DFT results

## α-cristobalite SiO2(101) with 4.9 Cl per nm², etch step (*O)3SiCl + HF(g) + H2O(g) → (*O)2SiClF + *OH + H2O(g) (HF breaking the Si-O back bond, with H2O as the proton's relay), 1.63 nm² cell
HSE06-D3(BJ)//r2SCAN+rVV10 results
computed gap of the thin slab with its surface states (before the step): 7.76 eV
highest occupied level of the slab (before the step, relative to vacuum): -9.27 eV
lowest unoccupied level of the slab (before the step, relative to vacuum): -1.51 eV
computed gap of the thin slab with its surface states (at the transition state): 7.23 eV
computed gap of the thin slab with its surface states (after the step, with any gaseous product gone): 7.62 eV
highest occupied level of the slab (after the step, with any gaseous product gone, relative to vacuum): -9.08 eV